First-principles data

CsK2RhO2 (I4/mmm), +2% biaxial strain in the (001) plane by SCAN+rVV10 -> computed bandgap 1.66 eV
AlTlF₆ (R-3) by r2SCAN -> arithmetic mean of the Voigt and Reuss shear moduli 29.71 GPa, E_VRH 69.69 GPa, C11 67.14 GPa, C12 -2.87 GPa, C13 31.89 GPa
Li2HgGeS3Se (Cm) by HSE06 -> volume 22.0 Å³ per atom
L12 Al₃Ti (Pm-3m), -3% uniaxial deformation along [110] by revTPSS -> volume 15.1 Å³ per atom
GaInPSb (R3m), -1.5% uniaxial deformation along [11-20] by PBEsol -> strain energy 1.445 meV/atom, longitudinal stress in uniaxial tension (+) or compression (−) -0.974 GPa
Cu₆LuO₈ (Fm-3m) by SevenNet-l3i5 (machine-learned potential) -> formation energy -1.10 eV per atom
FrCsMnF5 (Pmmm) by r2SCAN+rVV10 -> magnetic moment per atom 0.00 Bohr magnetons per atom
NiCoVSi₃ (R3m) by TASK -> optical transition energy (median) 2.840 eV
PbMgCs₂ (Cmcm) by PBEsol (remark: doubtful: the gap is so narrow that the bands may be crossed or inverted) -> computed bandgap 0.09 eV
C₁₀H₂₄Cu₂N₄O₈ (P-1), at 4 gigapascals by MVS (remark: not the ground state) -> magnetic moment per atom 0.00 Bohr magnetons per atom
Ga₂InTeSe₂, two-dimensional crystal, uniaxially strained in-plane by +2%, normal to a shortest lattice vector by PBEsol (remark: doubtful) -> IP 5.15 eV
LiPtLa₂ (Pmc2₁) by PET-OMat-S (machine-learned potential) (remark: without LO-TO splitting) -> highest-frequency Γ mode without LO–TO splitting 357 cm^-1
RuNiPtAl (F-43m) by r2SCAN -> volume 13.5 Å³ per atom
FePSe (Immm), at the lattice parameters of TiPSe by PBEsol -> density of electronic states g(E) within roughly 0.2 eV on either side of the Fermi level 0.818 states/eV per atom, spin polarization around the Fermi energy -31.14 %, largest local magnetic moment (spin contribution) 1.375 μB
Co₅Ru (Cmmm) by HISS (remark: doubtful: the cell isn't fully relaxed) -> magnetic moment per atom 2.00 Bohr magnetons per atom
TlVF8 (Amm2), +2% uniaxial strain along [001] by PBEsol (remark: doubtful) -> harmonic mean of the directional hole effective masses 0.892 m_0
Ce2Co2SiGeH2 (P4mm) by AM05 -> density of electronic states g(E) within roughly 0.2 eV on either side of the Fermi level 1.401 states/eV per atom
Hf3Sn (P63/mmc) by r2SCAN -> density of electronic states g(E) within roughly 0.2 eV on either side of the Fermi level 0.706 states/eV per atom
GaV₂C MAX phase by r2SCAN+rVV10 -> volume 11.7 Å³ per atom
Mo₅TiGe₂ (P-4m2) by HSE06 -> density of electronic states g(E) within roughly 0.2 eV on either side of the Fermi level 0.350 states/eV per atom
SnNd₂LaO (P4/mmm), -2% (001) biaxial strain by PBEsol -> volume 22.9 Å³ per atom
SnGe₂STe₂ (P-3m1), at 3 gigapascals by r2SCAN -> volume 24.6 Å³ per atom
Cu₅Hg (Amm2) by HSE06 -> density of electronic states g(E) within roughly 0.2 eV on either side of the Fermi level 0.232 states/eV per atom
B₂CS (I-42d) by DD-RSH-CAM -> computed lowest direct band-gap energy E_dir 2.337 eV